First-principles data

r²SCAN predicts that V2FePt3 [Cmmm] has a shear modulus of 116 GPa, a Young's modulus of 294 GPa, a Poisson ratio of 0.27, a density of 14.5 g/cm³, a hydrostatic bulk modulus of 213 GPa and a universal anisotropy index of 0.96. r²SCAN gives FeNi6Ga [P4/mmm] a shear modulus of 99.8 GPa, a Young's modulus of 258 GPa, a Poisson ratio of 0.29, a density of 9.04 g/cm³, a hydrostatic bulk modulus of 206 GPa and a universal anisotropy index of 0.96. r2SCAN+rVV10 gives C6H6ClCuNO3 [P-1] a shear modulus of 11.3 GPa, a Young's modulus of 29.9 GPa, a Poisson ratio of 0.32, a density of 2.20 g/cm³, a hydrostatic bulk modulus of 16.0 GPa and a universal anisotropy index of 12. r²SCAN predicts that Ta2VW [Fm-3m] has a shear modulus of 86.4 GPa, a Young's modulus of 227 GPa, a Poisson ratio of 0.31, a density of 14.9 g/cm³, a hydrostatic bulk modulus of 203 GPa and a universal anisotropy index of 0.01. r²SCAN predicts that Ca3ScNi8 [R3m] has a shear modulus of 44.6 GPa, a Young's modulus of 118 GPa, a Poisson ratio of 0.32, a density of 6.02 g/cm³, a hydrostatic bulk modulus of 112 GPa and a universal anisotropy index of 0.23. r²SCAN predicts that Au4ZnSn [P2/m] has a shear modulus of 14.3 GPa, a Young's modulus of 41.1 GPa, a Poisson ratio of 0.43, a density of 14.6 g/cm³, a hydrostatic bulk modulus of 96.6 GPa and a universal anisotropy index of 2.5. r²SCAN gives Cr6CN3 [P1] a shear modulus of 123 GPa, a Young's modulus of 294 GPa, a Poisson ratio of 0.19, a density of 6.22 g/cm³, a hydrostatic bulk modulus of 157 GPa and a universal anisotropy index of 0.29. r²SCAN gives K2Na2Nd4Nb2O13 [C2/c] a shear modulus of 44.8 GPa, a Young's modulus of 115 GPa, a Poisson ratio of 0.28, a density of 5.13 g/cm³, a hydrostatic bulk modulus of 87.2 GPa and a universal anisotropy index of 0.43. r²SCAN gives Pd8Si2P [C2/m] a shear modulus of 41.3 GPa, a Young's modulus of 115 GPa, a Poisson ratio of 0.39, a density of 9.87 g/cm³, a hydrostatic bulk modulus of 177 GPa and a universal anisotropy index of 1.3. r2SCAN+rVV10 gives C12H13BN8 [P21] a shear modulus of 7.5 GPa, a Young's modulus of 19.1 GPa, a Poisson ratio of 0.28, a density of 1.48 g/cm³, a hydrostatic bulk modulus of 14.0 GPa and a universal anisotropy index of 1.9. r²SCAN gives SmCoSb2 [P4/nmm] a shear modulus of 42.7 GPa, a Young's modulus of 108 GPa, a Poisson ratio of 0.26, a density of 8.16 g/cm³, a hydrostatic bulk modulus of 75.5 GPa and a universal anisotropy index of 0.06. r2SCAN+rVV10 gives Ba3Sc2O5Br2 [I4/mmm] a shear modulus of 41.5 GPa, a Young's modulus of 103 GPa, a Poisson ratio of 0.24, a density of 5.43 g/cm³, a hydrostatic bulk modulus of 59.7 GPa and a universal anisotropy index of 1.2.